| Compound | Case | Theory | Remark | Result |
|---|---|---|---|---|
| *Mo(CH3)I3 + *H → *MoI3 + *CH4 on Mo(110) | - | optB88-vdW//rev-vdW-DF2 | this method puts whole depositions too far uphill; a bond is so stretched that an adsorbate may be little more than its pieces | energy of reaction with all species adsorbed separately 0.20 eV |
| a-Ta2O5 slab with 4.7 surface OH per nm² | reaction [C4H9O3P]H* + Hf(NMe2)4 → [C4H9O3P]Hf(NMe2)3* + HNMe2 (Hf(NMe2)4 = tetrakis(dimethylamido)hafnium) at a full inhibitor layer of butylphosphonic acid (bound by BuPO3H2 + OH* → PC4H10O3* + H2O; 4.7 per nm²), A = 1.27 nm² per cell | ωB97M-V//r²SCAN+rVV10 | not checked against measurements; one patch of a glass that a learned potential made; the slab has a lower form | reaction energy with the products still adsorbed, referenced to the separated reactants -0.12 eV |
| NH2/NH-terminated amorphous Si3N4 (4.3 NH2/nm², 4.3 NH/nm²) | reaction [C4H10O3Si]H* + MoO2Cl2 → [C4H10O3Si]MoO2Cl* + HCl at a full inhibitor layer of butyltrihydroxysilane (bound by Si(nBu)(OH)3 + NH2* → SiC4H11O3* + NH3; 3.4 per nm²), A = 1.16 nm² per cell | ωB97M-V//r²SCAN+rVV10 | not checked against measurements; its edge-sharing tetrahedra may be unusually reactive; one patch of a glass that a learned potential made; the separated products may be too high; the slab has a lower form | reaction energy from the separated reactants to the separated products -0.05 eV |
| clean Cu(111) | reaction HfCp(OMe)3 → Hf(C5H5)(OMe)2* + OMe* (HfCp(OMe)3 = (cyclopentadienyl)trimethoxohafnium), A = 0.88 nm² per cell | optB88-vdW//r²SCAN+rVV10 | not checked against measurements | reaction energy from the separated reactants to the adsorbed products, with the surface annealed -0.68 eV |
| *CCH2CH2CCCH2CHC + *O → *CCH2CH2CCCHCHC + *OH on Ir(111) | - | RPBE//rev-vdW-DF2 | not checked against measurements | energy of reaction with all species adsorbed separately 0.22 eV |
| otherwise clean Si(001)-2×1, strained by +1.5% in its plane | reaction BH2* → BH* + H* (decomposition of an adsorbed fragment; the group's H moves to a surface Si atom that is three or more bonds from its site, and its B atom bonds to a surface Si atom that is two bonds from its site) at the two atoms of one dimer (Si-BH2 and Si-H), 2.44 nm² cell | HSE06-D3(BJ)//r²SCAN+rVV10 | not checked against measurements; a bare dimer is flat rather than buckled in some state; on this stretched face a flat dimer may be lower; the surface rearranged as it relaxed | E_rxn to the product, at the best site located -0.78 eV |
| CCHCCHCHCC* dissociation into CCHCHCCHC* and C* on Ru(0001) | - | optB88-vdW//rev-vdW-DF2 | not checked against measurements | energy of reaction with all species adsorbed separately -0.67 eV |
| a-Al2O3 slab with 7.2 surface OH per nm² | reaction O-[C6H15Si]* + MoO2Cl2 → O-MoOCl2(O[C6H15Si])* at a full inhibitor layer of butyl(dimethylamino)dimethylsilane (bound by SiMe2(nBu)(NMe2) + H* → SiC6H15* + C2H7N; 2.7 per nm²), less one molecule per cell,, A = 1.11 nm² per cell | rev-vdW-DF2//r²SCAN+rVV10 | not checked against measurements; one patch of a glass that a learned potential made; the reference layer relaxed to a lower form; the slab has a lower form | reaction energy with the products still adsorbed, referenced to the separated reactants -1.02 eV |
| the reaction cyclo[CH(SiI)CHCHCHCH]* → cyclo[CH(Si)CHCHCHCH]* + I* on Si-terminated MnP-type RhSi(011) (axes b < a < c) | - | r²SCAN+rVV10//rev-vdW-DF2 | not checked against measurements | energy of reaction with all species adsorbed separately 0.44 eV |
| loss of one H atom from adsorbed CHNH to the surface, forming HCN* and H*, on Al-terminated RuAl(100) | - | RPBE//rev-vdW-DF2 | not checked against measurements | energy of reaction with all species adsorbed separately 0.62 eV |
| fluorosilicate glass (SiOF) with 7% F (modelled as Si36F8O68) | reaction Si-O + HF → Si-F + H-O of one molecule with one Si-O bond, at one 1.62 Å bond picked for a low transition state, with the attacked Si bonded to 1 F and 3 O, and the leaving O to 2 Si at an angle of 122° to the bond | PBE0-D3(BJ) on r²SCAN+rVV10 geometries | the same calculation in r2SCAN+rVV10 missed its lab check on reaction energies; the glass is a bond-switching model; the attacked bond doesn't fully break | ΔE_r with respect to the isolated gas molecule and the empty glass host (exothermic if < 0) -0.04 eV |
| a-Si:H (10% H, H12Si108 cell) | reaction Si-H + H2O → Si-OH + H2 of one molecule with one Si-H bond, at one 1.5 Å bond picked for a low transition state, with the attacked Si bonded to H at 1.50, Si at 2.32, Si at 2.37 and Si at 2.38 Å, and the leaving H to 1 Si | PBE0-D3(BJ) on r²SCAN+rVV10 geometries | the same calculation in r2SCAN+rVV10 missed its lab check on reaction energies; a learned potential made the glass; some cells of the glass have a lower form | ΔE_rxn (vs. free molecule + empty glass, by-product removed to the gas phase, negative = favourable) -0.50 eV |